Computed values

sapphire (Al2O3), Ni substituting for Al (NiAl), charge 0, spin 1/2, about C1 symmetry, nucleus: O with 3 Al at 1.84 to 1.96 Å and 1 Ni at 2.01 Å, 2.01 Å from the atom with the most spin; DD-PBE0 on HSE06 geometries; isotropic ¹⁷O hyperfine constant A_iso: -44.4 MHz; anisotropic ¹⁷O hyperfine coupling constant b (A∥ = a + 2b): -12.0 MHz; nuclear quadrupole coupling constant of ¹⁷O: 2.67 MHz; Voronoi spin population of the atom: 0.061 electrons